When a free-standing (100) film of 6 cation layers cut from polar orthorhombic (Pca21) HfO2 (polar axis c, 1×2 cell, bare, doped with 2 La for Hf and 1 O vacancy per 51 Å² cell, dopants in the middle layers) is calculated with r2SCAN+rVV10 (remark: not checked against measurements; the doped film is only metastable), the mean doping-induced bond-vector change in cation layer 1 from the surface, averaged over both faces is 0.21 Å, the mean doping-induced bond-vector change in cation layer 2 from the surface, averaged over both faces is 0.26 Å and the mean doping-induced bond-vector change in cation layer 3 from the surface, averaged over both faces is 0.28 Å.